| crystal | case | theory | remark | result |
|---|---|---|---|---|
| amorphous InGaZnO4 | O atom (bonded to 2 In and 1 Zn; 2.78 Å from the defect) at interstitial H (charge -1; as H on metal; nearest metals Ga at 1.6 Å, Zn at 1.7 Å, In at 2.9 Å, Zn at 3.0 Å and Zn at 3.5 Å) | r²SCAN | such values missed their lab check; a learned potential made the glass; usually not the lowest form at this charge; includes a lasting rearrangement of the glass | C_Q (e²qQ/h) of ¹⁷O 5.50 MHz; asymmetry parameter of the nuclear quadrupole interaction 0.56 |
| In-Zn-O in the amorphous phase (In:Zn at. ratio 1:5) | O atom (bonded to 2 In and 2 Zn at 1.97 to 2.35 Å), defect-free, quenched sample 2 | LAK on r2SCAN geometries | such values missed their lab check; a learned potential made the glass | C_Q (e²qQ/h) of ¹⁷O -1.86 MHz |
| amorphous oxide with a metal composition of In:Ga:Zn = 2:1:2 | O atom (bonded to 2 In, 1 Ga and 1 Zn at 1.88 to 2.37 Å), defect-free, quenched sample 4 | r2SCAN with semicore states | such values missed their lab check; a learned potential made the glass | C_Q (e²qQ/h) of ¹⁷O 2.36 MHz |
| amorphous In-Ga oxide (In:Ga = 2:1) | O atom (bonded to 2 In and 1 Ga at 1.83 to 2.11 Å), defect-free, quenched sample 1 | r²SCAN | such values missed their lab check; a learned potential made the glass | C_Q (e²qQ/h) of ¹⁷O 5.37 MHz; asymmetry parameter of the nuclear quadrupole interaction 0.63 |
| amorphous oxide with a metal composition of In:Ga:Zn = 3:1:1 | O atom (bonded to 4 In; 3.29 Å from the defect) at an O vacancy holding one H (charge +1; as H on metal; the missing O was bonded to 2 In and 1 Zn; nearest metals In at 1.9 Å, In at 2.2 Å, Zn at 3.0 Å, Ga at 3.2 Å and In at 3.7 Å) | LAK on r2SCAN geometries | such values missed their lab check; a learned potential made the glass; includes a lasting rearrangement of the glass | C_Q (e²qQ/h) of ¹⁷O 1.61 MHz |
| amorphous In-Ga-Zn oxide (In:Ga:Zn = 1:3:6) | O atom (bonded to 1 Ga and 3 Zn at 1.87 to 2.00 Å), defect-free, quenched sample 3 | r2SCAN with semicore states | such values missed their lab check; a learned potential made the glass | C_Q (e²qQ/h) of ¹⁷O 1.40 MHz |
| In-Zn-O in the amorphous phase (In:Zn at. ratio 2:1) | O atom (bonded to 3 In and 1 Zn; 3.20 Å from the defect) at an O vacancy holding two H (charge 0; as two H on metals; the missing O was bonded to 4 In; nearest metals In at 2.1 Å, In at 2.2 Å, In at 2.7 Å, In at 3.0 Å and In at 3.5 Å) | LAK on r2SCAN geometries | such values missed their lab check; a learned potential made the glass; the structure isn't a minimum in HSE06 | C_Q (e²qQ/h) of ¹⁷O -1.33 MHz |
| amorphous In-Ga-Zn oxide (In:Ga:Zn = 1:3:2) | O atom (bonded to 1 In and 2 Ga; 2.97 Å from the defect) at an O vacancy holding one H (charge +1; as H on metal; the missing O was bonded to 1 In, 1 Ga and 2 Zn; nearest metals Ga at 1.7 Å, Zn at 2.1 Å, Zn at 2.3 Å, In at 2.8 Å and Ga at 3.5 Å) | r²SCAN | such values missed their lab check; a learned potential made the glass | C_Q (e²qQ/h) of ¹⁷O 5.43 MHz; asymmetry parameter of the nuclear quadrupole interaction 0.46 |
| Ga-Zn-O in the amorphous phase (Ga:Zn at. ratio 1:2) | O atom (bonded to 1 Ga and 3 Zn; 3.80 Å from the defect) at an O vacancy holding two H (charge 0; as two H on metals; the missing O was bonded to 2 Ga and 1 Zn; nearest metals Ga at 1.8 Å, Zn at 2.0 Å, Zn at 2.5 Å, Zn at 2.6 Å and Zn at 3.5 Å) | HSE06 on r2SCAN geometries | such values missed their lab check; a learned potential made the glass; includes a lasting rearrangement of the glass | C_Q (e²qQ/h) of ¹⁷O 3.06 MHz |